formula, space group, system, theory, Debye temperature from elastic constants [K]
ZnSiN2, P3m1, -, DFT-PBEsol, 670.8
AlB2-type YB2, P6/mmm, -, DFT-PBEsol, 796.4
magnesium mercury sulfide MgHgS2, P-4m2, -, DFT-PBEsol, 210.9
IrRhAl2, P3m1, -, DFT (r2SCAN), 362.1
strontium tungsten sulfide SrWS4, I4_1/a, -, DFT-PBEsol, 184.9
ilmenite-type MgGeO3, R-3, at 8 GPa, DFT-PBEsol, 729.6
intermetallic NiCuAl, P3m1, -, DFT-PBEsol, 428.6
potassium sodium hydride KNaH2, P4/mmm, -, DFT-PBEsol, 384.2